VNbCP (P6_3mc); r²SCAN; density of states at the Fermi level 0.40 per eV per atom
TcCeSi (Pnma); r²SCAN; density of states at the Fermi level 1.21 per eV per atom
Ir6Zr2B (Fm-3m); r²SCAN; density of states at the Fermi level 0.36 per eV per atom
La2ScAs2 (P4/mbm); r2SCAN+rVV10; density of states at the Fermi level 0.81 per eV per atom
CrTi2 (Cmcm); r²SCAN; density of states at the Fermi level 0.72 per eV per atom
Cu2Rb3F6 (I4/mmm); r2SCAN+U; density of states at the Fermi level 0.17 per eV per atom
CuY5S4 (C2/m); r²SCAN; density of states at the Fermi level 0.43 per eV per atom
In12PdLa4 (Im-3m); r²SCAN; density of states at the Fermi level 0.25 per eV per atom
Al2Rh2La (I4/mmm); r²SCAN; density of states at the Fermi level 0.52 per eV per atom
CoNi2 (C2/c); r²SCAN; density of states at the Fermi level 0.87 per eV per atom
InEu2 (Pnma); r²SCAN; density of states at the Fermi level 1.43 per eV per atom
Mn3CoN4 (I-42m); r²SCAN; density of states at the Fermi level 0.43 per eV per atom